c-BN, V(B) center, charge -2, spin 1/2, about C3v symmetry, nucleus: B with 4 N at 1.56 to 1.57 Å, 2.86 Å from the atom with the most spin, mean of 3 alike
functional: HSE06 hybrid DFT
¹¹B quadrupolar coupling constant CQ: 0.08 MHz
N↑ − N↓ in the atom's Voronoi cell: -0.002 electrons
l = 1 component of the spin population in the atom's PAW sphere: -0.001 electrons